DFT results

r²SCAN+rVV10 gives the etch step (*O)3SiF + HF(g) + NH3(g) → (*O)2SiF2 + *OH + NH3(g) (HF breaking the Si-O back bond, with NH3 as the proton's relay) on α-quartz SiO2(10-10) with 7.6 × 10¹⁴ vicinal silanols cm⁻² (1.31 nm² surface cell) (remark: this method missed its lab check on barriers; a higher saddle may lie on the way; a proton is already shared or passed in the adsorbed state; the reference surface relaxed to a lower form) a forward barrier from the adsorbed state of 1.75 eV.
rev-vdW-DF2//r²SCAN+rVV10 predicts that the reaction AsH3(g) + Cl* → AsH2* + HCl(g) (exchange with a surface group; the molecule's H atom bonds to the surface group's Cl atom, and the rest of the molecule stays on the surface) at a surface Ga atom on otherwise bare GaAs(110) (adjacent As-H group, surface supercell of 1.35 nm²) (remark: not checked against measurements; the barrier may be largely the molecule's release from another site) has an E_a (relative to the adsorbed state) of 1.18 eV, an apparent activation energy (TS relative to the separated reactants) of 0.51 eV, a reverse barrier from the adsorbed products of 0.03 eV and a ΔE‡_overall, largest rise from any state to a subsequent one, desorption step included of 1.47 eV.